With PBEsol ΔSCF on r²SCAN geometries, we obtain for Ga on Si's site next to interstitial K in α-quartz SiO2 in P3221 (charge 0, atom: O with 1 Si at 1.59 Å, 1 Ga at 1.85 Å and 1 K at 2.38 Å, 1.8 Å from the defect) (remark: such values missed their lab check) an O 1s BE shift vs. pristine crystal of -1.20 eV.
Calculations on a parallel bilayer of H-WTe2 on ZrS2 in AbC BcB stacking (stacking listed bottom to top, anions in uppercase, layers strained to a common in-plane lattice constant) with LDA (remark: not checked against measurements; rough, as the gap is nearly or fully closed) yield a VBM energy with the top-side vacuum level set to zero of -5.049 eV and a conduction-band minimum (CBM) measured from the upper-surface vacuum level of -5.125 eV.
With PBEsol on r²SCAN+rVV10 geometries, we obtain for a freestanding ZrO₂ membrane with (011) faces and 8 cation layers, derived from the polar oIII polymorph (Pca2_1) (c is the polar axis, O adatoms bound as peroxide, 3 per 38 Å² on each surface) (remark: not checked against measurements; includes the effect of the field from its faces' net charge; the bare film is only metastable) an energy of the peroxide-bearing film minus that of the bare film and the O₂ consumed, per added O of 0.296 eV.
With PBEsol ΔSCF on r²SCAN+rVV10 geometries, we obtain for a surface Cu atom (bonded to 11 Cu, and to Mo of the adsorbate; 1.1 Å below the adsorbate-free surface's top heavy atom) beside the adsorbed product of the step MoCl5 → MoCl4* + Cl* on bare Cu(110) (coverage 0.93 per nm²) (remark: its lab check passed, but had no case like this; the product may have lower forms) a BE(Cu 2p3/2) relative to the Fermi edge with single-line experimental calibration of 932.69 eV and a Cu 2p3/2 binding energy shift relative to the substrate peak of -0.12 eV.
Calculations on the first intermediate in the aqueous cleavage of the Si-O bond of SiF3-OTi(OH)3 (a cluster model of a silicate of Ti) by HF2⁻ (3 further explicit waters, etchant at 1 mol/L, associative path; at this point: adduct) with ωB97M-V/SMD//B3LYP-D4 yield a bond order (Wiberg) of the Si–O linkage to the departing fragment of 0.70, an IAO atomic charge at the Si centre of 2.04 e and a charge of the departing O atom in the intrinsic atomic orbital basis of -0.85 e.
Calculations on a Cl atom (bonded to H, and to Al of the surface; donating an H bond to F) of intact adsorbed HCl on AlN(0001), with three F for every four top Al atoms (coverage 1.00 per nm²) with r²SCAN+rVV10 (remark: the slab has an unscreened polarization field; at best metastable, as a reacted form is lower; a bond of the surface opens) yield a Cl–H bond length of 1.41 angstrom, a r(Cl_ads–Al_surf) of 2.31 angstrom, a H···F hydrogen-bond length (as donor) of 1.35 angstrom and a height along the surface normal, measured from the adsorbate-free slab's topmost heavy atom of 0.5 angstrom.
Calculations on the aqueous equilibrium [Pt(NH2OH)(H2O)3]²⁺ ⇌ [Pt(NH2OH)(OH)(H2O)2]⁺ + H⁺ (ligand, in any protonation state: hydroxylamine) with ωB97M-V/SMD//B3LYP-D4 with no outer waters and a literature proton hydration energy (remark: this method missed its lab check; the method's mean absolute error on like measurements is 4.1 log units) yield a pKa (25 °C) of -3.7 and a standard Gibbs free energy of reaction at 25 °C of -20.9 kJ/mol.
With HSE06, we obtain for antisite silicon on the hafnium sublattice paired with antisite silicon on the hafnium sublattice (Si_Hf–Si_Hf) in HfSiO₄ in I4₁/amd (charge +3, spin 3/2, about C1 symmetry, nucleus: Si with 4 O at 1.60 to 1.71 Å, part of the defect, 7.06 Å from the atom with the most spin) (remark: the isotropic part lacks core polarization) a weakest principal silicon-29 hyperfine coupling of -0.02 MHz, a ²⁹Si A-tensor principal component of second-largest magnitude of 0.21 MHz and a silicon-29 hyperfine interaction along the principal axis of strongest coupling of 0.23 MHz.
With LAK on r²SCAN geometries, we obtain for an In atom (bonded to 6 O at 2.12 to 2.49 Å) (the lower in coupling of 2 such) in amorphous In-Ga-Zn-O (In:Ga:Zn = 3:2:1) (pristine, quenched model 3) (remark: such values missed their lab check, which had only other elements; a learned potential made the glass) a QCC C_Q for In-115 of -247 MHz.
Calculations on scandium diffusion by exchange with a vacancy in ZrN in Fm-3m (occupying the Zr lattice site, associated with a missing Zr atom) with r2SCAN yield a net Bader charge of the Sc atom in the transition state of 1.66 e, a local magnetic moment on Sc in the transition state of 0 μ_B, a relaxation volume at the saddle point of 2.8 Å3, a shortest Sc–N separation in the transition-state geometry of 2.14 angstrom and a shortest Sc–Zr separation in the transition-state geometry of 2.68 angstrom.
With PBEsol, we obtain for diffusion of the Si vacancy along the coincidence interface of Si-terminated CoSi2(111) with Ti(0001) (7:12 interface supercell, azimuthal rotation 10.9°, misfit strain of -2.2% and -2.2% taken up by Ti) (remark: the same calculation in r2SCAN missed its lab check; an idealized interface; metastable, as the host can rebuild around the defect; not relaxed in its magnetic state; the interface was relaxed in a higher electronic state) an E_m along [-101] of 1.38 eV, an E_m along [1-21] of 1.38 eV, a lowest-direction migration energy relative to bulk of -0.35 eV and a migration barrier in the easiest direction minus the bulk's, plus the segregation energy of -1.01 eV.
With r²SCAN ΔSCF on r²SCAN+rVV10 geometries, we obtain for a surface F atom (bonded to Hf; 0.5 Å below the adsorbate-free surface's top heavy atom) beside intact adsorbed SiH2(NHtBu)2 on fluorinated m-HfO₂(-111) slab with 18.3 F atoms per nm² of surface (at a coverage of 0.76/nm²) (remark: its lab check passed, but had no case like this; the surface is metastable, as it has a lower form; a bond of the surface opens) a F 1s core ionization energy (relative to the vacuum level of the surface with no adsorbate, calibrated using one experimental peak) of 691.16 eV.
With HSE06//r²SCAN+rVV10, we obtain for the reaction O(surface) + F2(g) → 2 F(surface) + 1/2 O2(g) on fluorinated TiO₂(anatase)(001), 4.7 terminal F per nm², with 4.7 O per nm² replaced by 2 F each (simulation cell with a 1.28 nm² cross-section parallel to the surface) (remark: not checked against measurements; a rebuilt layer, which a real surface needn't reach) an avg. reaction energy, zero to current coverage of -4.36 eV.
With TASK, we obtain for Cu_In with added H near the a-HfO₂/a-In₂O₃ interface (z = 3.2 Å into amorphous In₂O₃, with z = 0 at interface 1) (remark: one site in one model; one charge is only metastable; the glass itself may hold the carrier; includes a wider rearrangement of the stack; its depth differs with its charge; not checked against measurements) a (+2/+1) charge transition level above the a-In₂O₃ VBM of -0.34 eV.
With r²SCAN molecular dynamics, we obtain for the recoil ejection of SiCl from the surface of OH/H-terminated Si(100)-(2×1) (one of each per dimer, all OH on the same side of the row) after replacement of 0.8 OH per nm² by Cl (single trajectory, recoil energy 10.16 eV, whole SiCl group kicked along the outward surface normal, 3 Si–Si bonds to the surface, group's Si atom 2.10 Å below the topmost atom, 1.18 nm² cell, 0 K) an instantaneous restoring force experienced by the SiCl moiety at time 10.3 fs of 3.64 eV/Å, an instantaneous restoring force experienced by the SiCl moiety at time 19.3 fs of 4.67 eV/Å, an instantaneous restoring force experienced by the SiCl moiety at time 31.3 fs of 4.05 eV/Å, an instantaneous restoring force experienced by the SiCl moiety at time 46.3 fs of 2.45 eV/Å, an instantaneous restoring force experienced by the SiCl moiety at time 62.8 fs of 1.84 eV/Å and an instantaneous restoring force experienced by the SiCl moiety at time 85.3 fs of 1.42 eV/Å.
With DD-PBE0, we obtain for O interstitial in low-density amorphous InGaZnO₄ (5.53 g/cm³) (at a site where it rests at charge 0 as a peroxide ion, with O bonded to Ga at 1.86 Å, and O bonded to Zn at 2.12 Å, Zn at 2.14 Å, In at 2.22 Å, Fermi level at the conduction band minimum, against ½O2) (remark: a learned potential made the glass; not checked against measurements, and a related check on crystals missed; one site in one model; a lower form exists) an energy of formation for charge state -2 of -1.95 eV.
With PBEsol (partly with r²SCAN force constants) + T-matrix and Boltzmann transport, we obtain for a copper dopant on a gallium site (Cu_Ga) in GaN (defect conc. 1E20/cm³, zero charge, 2 unpaired e⁻, directional avg.) (remark: the same calculation in r2SCAN missed its lab check; leaves out scattering by the defect's spin or reorientation; rough, as its electronic state depends on the k-points; sensitive to a small gap between the defect's levels) a κ_lat at 300 K with boundary scattering (L = 20 nm) of 16.0 W m-1 K-1, a κ_lat at 300 K with boundary scattering (L = 100 nm) of 33.0 W m-1 K-1 and a κ_lat at 300 K with boundary scattering (L = 1000 nm) of 50.9 W m-1 K-1.
With r2SCAN, we obtain for a Si dangling bond (backed by three O) with added SH near the interface of SiO2 on Si0.75Ge0.25(110) strained to Si (4.3 Å into the amorphous SiO2 from interface 2) (remark: one site in one model; the site was built around H, so may be tight; a lower structure may be missing; not checked against measurements) a BE relative to a free SH radical (positive = bound), charge state 0 initial and final of 3.76 eV, a SH dissociation energy to the free SH radical, Fermi level at the valence-band edge of Si₀.₇₅Ge₀.₂₅ of 3.47 eV, an E_bind (gas-phase SH radical reference, >0 = bound), E_F at midgap of Si₀.₇₅Ge₀.₂₅ of 3.74 eV and a SH dissociation energy to the free SH radical, Fermi level at the conduction-band edge of Si₀.₇₅Ge₀.₂₅ of 3.76 eV.
With TASK on r²SCAN geometries, we obtain for CdTe (F-43m) with I on 6.25% of the Te sites (9.0×10²⁰ cm⁻³) (periodic array of neutral dopants, at the undoped r2SCAN+rVV10 lattice, no spin-orbit coupling) (remark: not checked against measurements) an E_V(doped) − E_V(undoped) with the host cores aligned of -0.100 eV, a band-unfolding weight of the VBM state of 95 %, an I share of the VB edge of 1.4 %, a ΔE_C on doping (host-core aligned) of -0.113 eV, a conduction-band-edge spectral weight after doping of 99 % and an I contribution to the conduction band minimum of 1.6 %.
Calculations on BAs in F-43m (sheared along [1-10] on (111), cell otherwise free to relax) with r2SCAN yield a strain perpendicular to the slip plane at a shear strain of 1.4% of 0.0 %, a strain perpendicular to the slip plane at a shear strain of 3.5% of 0.1 %, a strain perpendicular to the slip plane at a shear strain of 7% of 0.2 %, a strain perpendicular to the slip plane at a shear strain of 10.5% of 0.4 %, a strain perpendicular to the slip plane at a shear strain of 14% of 0.7 % and a strain perpendicular to the slip plane at a shear strain of 17.5% of 1.0 %.
With r2SCAN, we obtain for a freestanding 1.76-nm-thick (0001)-oriented thin film of NbSi₂ in P6₂22 (conduction along [10-10] at 300 K, 8 atomic planes thick) (remark: not checked against measurements) a conductance per unit width in the ballistic limit of 8.84 G₀/nm, a ballistic conductance normalised to cross-sectional area of 0.390 ×10¹⁵ S/m², a ballistic conductance per area normalized to the bulk value of 1.13 and a conductivity relative to bulk at the same constant relaxation time of 0.785.
Calculations on CH3 adsorbed on Al-terminated Al3Ti(110) precovered with 3.6 CH3CH(CH3)O per nm² (1.4 nm² cell) with rev-vdW-DF2 yield a Bader charge on the adsorbate (net) of -0.74 e, a work function shift upon adsorption of 0.11 eV and a top harmonic vibrational frequency of the adsorbed species of 3035 cm-1.
Calculations on substitutional Ti_Cu at the coincidence boundary between θ-CuAl₂ (001) with Al termination and TiN (001) (A = 0.72 nm² per solute, coincidence lattice of 1:4 surface meshes, azimuthal rotation 0°, TiN strained by 0.3% and 0.3%) with r2SCAN (remark: not checked against measurements; an idealized interface, with no sites tried inside the TiN; may depend strongly on the coverage) yield an E_seg^FS, substitutional solute from bulk CuAl₂ to the CuAl₂ fracture surface (negative = bound) of -0.37 eV.
Calculations on hcp-Ru STGB (20-21)[1-210] with Pd solute (solute swapped for a Ru atom 2.2 Å from the plane of the boundary, one per 0.72 nm² of boundary area) with r2SCAN (remark: this method missed its lab check) yield an E_seg vs. substitutional solute in bulk Ru (E_seg < 0: segregation favored) of -0.14 eV.